First-principles data

clean Si(100) surface with the p(2×2) buckled-dimer reconstruction, one impact of a neutral 35 eV Ar atom, incident along the normal, aimed at a point 0.1 Å from the highest Si atom, on a line that passes 0.10 Å from Si at the top and 1.82 Å from Si 1.4 Å below the top, slab at 0 K by r2SCAN molecular dynamics (remark: one trajectory, not a mean) => final E_k(remaining atoms) at t = 459 fs 7.51 eV, change in potential energy ΔU at the end of the trajectory, t = 459 fs 11.63 eV, energy lost to the surrounding solid (modeled as damping) by the end of the simulation at 459 fs 14.48 eV
clean (100) surface of tungsten, one impact of a neutral 8 eV He atom, incident along the normal, on a line that passes 0.70 Å from W at the top and 1.57 Å from W 1.5 Å below the top, slab at 0 K by r2SCAN molecular dynamics (remark: one trajectory, not a mean) => final E_k(remaining atoms) at t = 114 fs 0.12 eV, change in potential energy ΔU at the end of the trajectory, t = 114 fs 0.23 eV, energy lost to the surrounding solid (modeled as damping) by the end of the simulation at 114 fs 0.01 eV